First-principles data

According to r²SCAN, Mg₂CdZnSe₂S₂ (C2, monoclinic) has a static εr of 7.9.

According to r²SCAN, LiNbO3-type ZnGeO3 (R3c) (+2% uniaxial strain along [11-20]) has a static εr of 18.9.

At the r²SCAN level, Sr2In2O5 (I-42m) shows a static εr of 11.2.

According to GGA-PBEsol, AlWN₃ (P2₁/m, monoclinic) has a static εr of 14.4.